DFT results

When NbWV2S5Te3 [Pm] is calculated with DFT (LDA), the computed energy band gap is 0.0 eV. We ran HISS+SOC on the (100) surface of TaPd2 [Immm] (4.3 Å film) and found that its computed energy band gap is 0.0 eV.